DFT (r2SCAN) predicts that the W-Co-Al compound WCo2Al (No. 123) has a formation energy from the elements of -0.19 eV per atom.
r²SCAN+SOC predicts that LaGaSbBi (No. 20) (remark: doubtful: it includes the strain energy of another functional's geometry) has a formation energy from the elements of -0.76 eV per atom.
hybrid DFT (HSE06) predicts that CuScOS (No. 166) has a formation energy from the elements of -2.10 eV per atom.
MACE-MPA-0 (machine-learned potential) predicts that the V-Mo-Mn-Co compound VMoMn2Co12 (No. 44) has a formation energy from the elements of -0.01 eV per atom.
hybrid DFT (HSE06) predicts that MnPt7Si2 (manganese platinum silicide) (No. 139) (remark: not the ground state; doubtful: it includes the strain energy of another functional's geometry) has a formation energy from the elements of -0.79 eV per atom.
PET-OMat-S (machine-learned potential) gives SnBiSe3 (P21/m) a formation energy from the elements of -0.34 eV per atom.
SOGGA gives the La-Ag-Ga compound La3Ag2Ga4 (No. 12) (remark: doubtful: it includes the strain energy of another functional's geometry) a formation energy from the elements of -0.55 eV per atom.
DFT (r2SCAN) predicts that palmierite-type Mo2PbK2O8 has a formation energy from the elements of -2.17 eV per atom.